Ni7V6 (R-3m), point defect Va_Ni^{0} (6-fold site), 52-atom cell | r2SCAN meta-GGA | mean outward relaxation of the nearest neighbours around the defect: -0.125 Å | maximum atomic displacement in the host lattice: 0.143 Å
InRh2Nb2Sb (I-42d), point defect V_Nb^{0}, 24-atom cell | r2SCAN meta-GGA | mean outward relaxation of the nearest neighbours around the defect: 0.072 Å | maximum atomic displacement in the host lattice: 0.110 Å
Pt2NbMg (P4/mmm), point defect V_Nb^{0}, 32-atom cell | r2SCAN meta-GGA | mean outward relaxation of the nearest neighbours around the defect: -0.044 Å | maximum atomic displacement in the host lattice: 0.056 Å
Hg3Cd3S5Te (Cm), point defect Te_S^{0} (site 3 of 3), 36-atom cell | DFT (PBEsol) | mean outward relaxation of the nearest neighbours around the defect: 0.208 Å | maximum atomic displacement in the host lattice: 0.276 Å